formula	space group	method	bulk modulus B [GPa]	observed
LiInSnP₂S	Pca2₁, orthorhombic	r2SCAN	45	-
CoAlS₃	Pnma, orthorhombic	r2SCAN	50	-
Mn₆MoReN₈	F4̄3m, cubic	r2SCAN	125	-
V3PdAu2	Pmmn	r2SCAN	136	-
NbVO₅	Cc, monoclinic	r2SCAN	118	-
CuZnAlSe₃	C222₁, orthorhombic	r2SCAN	70	-
CoNi₂Cu	P4/mmm, tetragonal	r2SCAN	199	-
YCu4In	F-43m	r2SCAN	112	-
MnFeF6	P-3	r2SCAN+U	36	-
PaSn	Immm, orthorhombic	r2SCAN+rVV10	66	-
Mn₂VO₅	C2/c, monoclinic	r2SCAN	117	-
SrZn₂N₂	P3̄m1, trigonal	r2SCAN	122	-
CdTh5Te4	P4/mmm	r2SCAN+rVV10	85	-
YScVO₄	Pnma, orthorhombic	r2SCAN+U	173	-
Li₁₄Cu₂Os₇Ta₉O₄₈	R3, rhombohedral	r2SCAN+U	162	-
GaGe₂Sb	Pmma, orthorhombic	r2SCAN+rVV10	60	-
Ga₂AlAs₃	Cc, monoclinic	r2SCAN	74	-
InGaGeTe	Pmma	r2SCAN+rVV10	47	-
SrFe2Si2	I4/mmm	PBEsol	80	-
BaCuO₂ (barium cuprate)	Cmcm, orthorhombic	r2SCAN+U	89	BaCuO2 (Im-3m): bulk modulus = 114 GPa
Sr₇Cu₄Tc₆O₂₁	P1̄, triclinic	r2SCAN+U	159	-
V₂O₅ (vanadium pentoxide)	Cmcm, orthorhombic	r2SCAN+rVV10	96	V2O5 (Pmmn): bulk modulus = 50 GPa
Nd₂AlMoO₆	P2₁/c, monoclinic	r2SCAN	194	-
Mn₂Ru₃Sn	P3̄m1, trigonal	r2SCAN	202	-
FeF₄ (iron tetrafluoride)	P2₁/c, monoclinic	r2SCAN	20	-
ScPd₄Ga₃	R3, rhombohedral	r2SCAN	147	-
Y₂Zr₂O₇ (yttrium zirconate)	Amm2, orthorhombic	r2SCAN	188	-
Mn₂BN	P6̄m2, hexagonal	r2SCAN	346	-
Na₅BO₄	I222, orthorhombic	r2SCAN	63	-
Na4WO5	P21/c	r2SCAN	66	-
LiMgCr₆GaC₃	P3m1, trigonal	r2SCAN	67	-
MnCoAl₂	P4/mmm, tetragonal	r2SCAN	129	-